When tetragonal TcK2RbO4 (I-42m) is calculated with r²SCAN, the volume is 19.2 Å³ per atom.